Computed values

PBE0-D3(BJ)//ωB97X-D3(BJ) gives the gas-phase dissociation BH2(NHtBu) → BH(NHtBu) + H (remark: not checked against measurements) a 0 K bond dissociation energy of 4.29 eV.

TASK gives O vacancy near the amorphous HfO₂/amorphous Al₂O₃ interface (at a depth of 0.5 Å in amorphous Al₂O₃ from interface 2, with 2 Al and 1 Hf nearest neighbors) (remark: one site in one model; a metastable level in HSE06; a nearby site is lower; a lower state of another sort isn't counted; not converged with the cell's size; a lower structure may be missing; the same calculation in HSE06 missed its lab check) a (+2/+1) charge transition level above the a-HfO₂ VBM of 2.66 eV.

r²SCAN predicts that S substituting for O at the I1 intrinsic stacking fault on (0001) in ZnO (zinc oxide) [P6₃mc, #186] (net charge 0 e) (remark: not checked against measurements) has a segregation energy at the site closest to the fault plane (negative = bound) of -0.048 eV, a ΔE_seg (most favorable site near the fault, negative = segregation favored) of -0.049 eV and a change in fault energy per 1% of sites, estimated for a dilute random solid solution of -0.6 mJ/m².

r2SCAN on PBEsol geometries predicts that random substitution of gold by aluminum in intermetallic AuAl [P2₁/m, #11] (6.0 defects per 100 lattice sites, i.e. 12% of the Au sublattice) (remark: the perfect host distorts too; a cell changed shape, which a film might not allow) has an approx. Al share of PDOS(EF) of 31 % and an approx. Au share of PDOS(EF) of 69 %.

r2SCAN-D4/SMD//B3LYP-D4 with no outer waters gives the 1:1 reaction of aqueous [MoO₄]²⁻ with dissolved HF yielding [MoO₃F(OH)]²⁻ (remark: not checked against measurements, and ωB97M-V/SMD's mean absolute error on binding constants is 8.1 log units) a base-10 logarithm of the equilibrium constant at 25 °C of 2.8.

ωB97M-V//ωB97X-D3(BJ) gives gaseous SnMe2(tBu)⁺ (cation of: (tert-butyl)dimethyltin) a 2S+1 (ground state) of 1.

r2SCAN+rVV10 predicts that the reaction RuCp2 → C10H9Ru* + H* (by C-H scission; RuCp2 = bis(cyclopentadienyl)ruthenium) at a full inhibitor layer of acetic acid (bound by AcOH → C2H3O2* + ½ H2; 7.6 per nm²), less one molecule per cell, on bare Ru(0001) (1.57 nm² cell) has a transition-state C–H distance (reacting atoms) of 1.70 Å, a transition-state H–Ru distance (reacting atoms) of 1.63 Å and a transition-state C–Ru distance (reacting atoms) of 2.07 Å.

HSE06 on r2SCAN geometries predicts that an O atom (bonded to 2 In and 2 Zn; 3.18 Å from the defect) at an O vacancy holding one H (charge -1; as H on metal; the missing O was bonded to 4 In; nearest metals In at 1.9 Å, In at 2.2 Å, In at 2.3 Å, In at 2.7 Å and Zn at 2.9 Å) in amorphous indium-zinc oxide (1:2 In:Zn) (remark: such values missed their lab check; a learned potential made the glass; it may ionize in a larger cell; metals trap two of the electrons, and in HSE06 such forms are almost never as stable as charge +1; the sign means little, as η is near 1) has a C_Q (e²qQ/h) of ¹⁷O of 2.04 MHz.

HSE06 on r2SCAN geometries predicts that an O atom (bonded to 1 In and 3 Zn; 3.86 Å from the defect) at interstitial H (charge -1; as H on metal; nearest metals Zn at 1.9 Å, In at 2.0 Å, In at 2.2 Å, Zn at 3.2 Å and Ga at 3.3 Å) in amorphous mixed oxide of indium, gallium and zinc in the atomic proportions 5:1:6 (remark: such values missed their lab check; a learned potential made the glass; usually not the lowest form at this charge) has a C_Q (e²qQ/h) of ¹⁷O of -2.67 MHz.

r²SCAN predicts that a Zn atom (neighbours O at 1.85, 1.93, 2.06 and 2.16 Å; nearest metal In at 2.98 Å; 2.73 Å from the defect) at interstitial H (charge +1; as a hydroxyl; nearest metals Zn at 2.6 Å, Zn at 2.6 Å, Zn at 2.7 Å, In at 2.9 Å and Ga at 3.1 Å) in a-InGaZnO₄ (cooling rate 270 K/ps) (remark: not checked against measurements; a learned potential made the glass; without the cell's charged background, about 0.2 eV higher per unit of positive charge; with the core hole its sign may differ) has an initial-state ΔBE(Zn 1s) vs. the Zn mean in the defect-free film of 0.34 eV and an initial-state chemical shift of the Zn 1s XPS binding energy from the same atom's defect-free value of -0.36 eV.

DD-r2SCAN + one-dimensional multiphonon theory with HSE06 coupling gives substitutional iridium on the gallium site in hexagonal GaN (spin magnetic moments of 0 and 1 μB in charge states +2 and +1, respectively) (remark: from an extrapolated curve; other routes probably dominate; such values missed their lab check badly, and real capture can be far faster) an electron trapping cross-section at 300 K, direct multiphonon mechanism, trap charge +2 before capture of 1.5e-22 cm².

scalar-relativistic LDA gives a pair of neutral P and Hf atoms in vacuum (lowest state found, referenced to the free atoms) (remark: not checked against measurements) an E_int at R = 0.25 Å of 10063.3 eV, an E_int at R = 0.3 Å of 6381.3 eV, an E_int at R = 0.35 Å of 4259.2 eV, an E_int at R = 0.4 Å of 2956.0 eV, an E_int at R = 0.45 Å of 2100.2 eV and an E_int at R = 0.5 Å of 1511.7 eV.

transition-state theory on optB88-vdW//r2SCAN+rVV10 gives the reaction Hf(NMe2)4 → HfC8H24N4(H)* (in which the surface's O-H bond parts, with what it took from the surface in brackets; Hf(NMe2)4 = tetrakis(dimethylamido)hafnium) at a full inhibitor layer of trichloro(propyl)silane (bound by Si(nPr)Cl3 + H* → SiC3H7Cl2* + HCl; 2.5 per nm²) on OH-terminated amorphous HfO₂ (6.7 OH nm⁻²) (1.19 nm² periodic slab, gas held at 10 Pa) (remark: not checked against measurements; one patch of a glass that a learned potential made; with estimated vibrations) an Arrhenius activation energy for reaction from the adsorbed state (250 °C) of 0.42 eV, a log10 of the forward rate constant from the adsorbed state (s⁻¹) at 250 °C of 5.5 and a log10 of the forward rate per site in s⁻¹ at 250 °C, ignoring the reverse reaction of -0.1.

HSE06-D3(BJ)//r2SCAN+rVV10 predicts that the reaction Ru(tmm)(CO)3 → Ru(tmm)(CO)2* + CO (Ru(tmm)(CO)3 = tricarbonyl(trimethylenemethane)ruthenium) at a full inhibitor layer of trimethoxy(propyl)silane (bound by Si(nPr)(OMe)3 + H* → SiC5H13O2* + CH4O; 2.0 per nm²), less one molecule per cell, on amorphous WO₃ with 4.1 OH/nm² (model of the native oxide on W) (simulation cell cross-section 1.46 nm²) (remark: not checked against measurements; from a constrained structure, not a true saddle; one patch of a glass that a learned potential made) has an apparent barrier (transition state vs. separated reactants) of 1.36 eV, a transition-state energy relative to the adsorbed state of 2.24 eV and a change in transition-state energy on inhibition, inhibited minus uninhibited, most favourable site on each surface of 0.31 eV.

PBEsol gives intermetallic YIrSn [Pnma, #62] (after r2SCAN structural relaxation, unit cell with b < a < c) a Sharvin conductance per unit area through the (111) plane of 0.462 ×10¹⁵ S/m².

optB86b-vdW on r2SCAN geometries predicts that interstitial sodium diffusion in TiN (titanium nitride) [Fm3̄m, #225] (remark: not checked against measurements) has a 3D migration barrier of 0.74 eV and a solution energy at the highest saddle point, relative to bulk Na of 10.54 eV.